formula, symmetry, system, theory, remark, result
In4GaAs5, I-4m2, "(100) surface, 8.5 Å film", DFT-PBEsol, -, electron affinity χ 4.07 eV
Cd3Zn2Se2Te3, Imm2, "(010) surface, 8.7 Å film", r2SCAN+rVV10, -, electron affinity χ 3.82 eV
Ta2Nb4CN5, C2/m, "(100) surface, 16.9 Å film", hybrid DFT (HSE06), -, WF 3.64 eV
monoclinic Ti3GaAl2 (100), "C2/m, #12", thickness t = 12.6 Å, DFT-PBEsol, -, WF 4.02 eV
orthorhombic Fe3RhPd2 (100), "Cmmm, #65", thickness t = 3.8 Å, DFT (r2SCAN), -, WF 4.67 eV
orthorhombic CdZnSn2Sb4, "Ama2, #40", -, MACE-MPA-0 (machine-learned potential), -, compression modulus 39 GPa
CsK2Au2, Cmc21, "(100) surface, 10.3 Å film", hybrid DFT (HSE06), -, density of states N(E) averaged over approximately E_F ± 0.2 eV 0.444 states/eV per atom
orthorhombic ordered RbCl0.2I0.8, "Immm, #71", -, rMS-RPBEl, -, harmonic average of the effective mass of holes over crystal directions 1.651 m0
rhombohedral InAl4P4As, "R3m, #160", "neutral In vacancy, pure-element reservoirs, 40-atom supercell", r2SCAN+D3(BJ)-ATM, doubtful, formation energy E_f 4.24 eV
orthorhombic In2GaP3, "Pmn21, #31", "neutral P on the In site (site 1 of 2), 24-atom supercell", hybrid DFT (HSE06), -, calculated energy of the lowest unoccupied state relative to the highest occupied state 0.572 eV
tetragonal UPS (100), "P4/nmm, #129", thickness t = 5.6 Å, DFT (r2SCAN), doubtful: it includes the strain energy of another functional's geometry, specific surface energy 1.17 J/m^2
orthorhombic HfTi3C2N2, "Pmmm, #47", "O at the N position (next to 2 Hf and 4 Ti), 25% O doping", DFT (r2SCAN), -, a-axis lattice constant 3.113 Å; cell length b 4.324 Å; c-axis lattice parameter 6.243 Å; mean distance between the dopant and its 6 nearest neighbours 2.289 Å; relative variation of the volume per atom 0.522 %